With r²SCAN+rVV10, we obtain for SrZn$_{2}$Sb$_{2}$ [P$\bar{3}$m1] a net magnetic moment of 0.00 μB/atom. With r²SCAN+rVV10, we obtain for HfZr$_{2}$Se$_{6}$ [P$\bar{3}$1m] a volume of 25.5 Å³/atom. Calculations on Al$_{2}$MoO$_{6}$ [P4$_{2}$/mnm] with r²SCAN+U yield a net magnetic moment of 0.00 μB/atom. Calculations on CdSiO$_{3}$ (cadmium metasilicate) [P2$_{1}$/c] with r2SCAN yield a shear modulus of 42 GPa and a Young's modulus of 113 GPa. Calculations on TbAlB$_{4}$ [P6/mmm] with r2SCAN (remark: 4f levels left out) yield a calculated band gap of 0.00 eV. With PBEsol, we obtain for Nb$_{2}$V$_{3}$Al [R$\bar{3}$m] a bulk modulus of 183 GPa. Calculations on Cs$_{2}$InAlSe$_{4}$ [C2/c] with r2SCAN yield a volume of 34.2 Å³/atom. Calculations on the (331) surface plane of Ga$_{4}$GeAs$_{3}$ [P$\bar{4}$3m] with r2SCAN yield a surface energy of 0.74 J/m2. With HSE06, we obtain for CaLa(PO4)F2 [Cc] a calculated band gap of 7.40 eV. Calculations on Zr3BeB5 [P-62m] with r2SCAN yield a phonon-limited resistivity at 300 K along the best direction in r2SCAN of 8.18 μΩ cm, a ratio of the highest to the lowest resistivity by direction in r2SCAN of 1.45, a phonon-limited resistivity at 77 K by Ziman's formula in r2SCAN of 0.49 μΩ cm, a rise of the phonon-limited resistivity with temperature at 300 K of 0.503 % per K, a Drude lifetime of the electrons at 300 K in r2SCAN of 23.7 fs and a plasma energy in r2SCAN of 4.76 eV. With r²SCAN+rVV10, we obtain for SbOCl [I41/a] a calculated least direct gap of 3.31 eV. Calculations on the (011) surface plane of MnFeSi$_{2}$ [P2$_{1}$] with r2SCAN yield a surface energy of 1.87 J/m2. Calculations on GeSe (germanium(II) selenide) [P3m1] with r²SCAN+D4 yield a density of 4.72 g/cm³ and an energy above competing phases of 62 meV/atom. Experiment gives GeSe (orthorhombic, Pnma) a density of 5.52 g/cm³. With r²SCAN+rVV10, we obtain for Cs$_{3}$AsTe$_{3}$ [P2$_{1}$/m] a net magnetic moment of 0.00 μB/atom. Calculations on calcite-type gallium orthoborate with HISS yield a calculated band gap by HISS of 7.46 eV and a calculated excess of the least direct gap over the band gap by HISS of 0.00 eV. Calculations on Be$_{6}$Al$_{4}$Si$_{8}$C$_{11}$N$_{4}$ [P3m1] with r2SCAN yield an electronic permittivity by r2SCAN of 5.98. With derived from AMSET without the carriers' screening of phonons (r²SCAN's bands fitted to HSE06's, with spin-orbit coupling), and from the phonons' Boltzmann equation (r²SCAN), we obtain for Ag2HgSiTe4 [I-4] (temperature: 300) a peak figure of merit with holes at 600 K for the lattice scaled from 300 K of 1.48. With r²SCAN+U, we obtain for GaV$_{3}$O$_{6}$F$_{2}$ [Pmm2] a formation energy of -2.57 eV/atom. Calculations on the (11$\bar{2}$0) surface plane of La$_{3}$Cu$_{3}$BiAs$_{3}$ [R3c] with r2SCAN yield a surface energy of 0.93 J/m2. With PBE0, we obtain for HfTiO$_{4}$ (hafnium titanate) [I4$_{1}$/amd] (remark: without LO-TO splitting) a highest zone-center phonon frequency of 940 cm-1. Calculations on BaCu3O4 [Cmmm] with r²SCAN+U yield a density of 5.44 g/cm³ and an energy above competing phases of 9 meV/atom. Calculations on SrRh$_{2}$B$_{3}$ [I4/mmm] with PBEsol yield a formation energy of -0.26 eV/atom. With r2SCAN, we obtain for Zr$_{3}$TiN$_{4}$ [Pm$\bar{3}$m] (remark: the magnetic order is undecided) a net magnetic moment of 0.00 μB/atom. With r²SCAN, from the Fermi surface, we obtain for V2GeC [P63/mmc] a mean plasma frequency of 4.21 eV.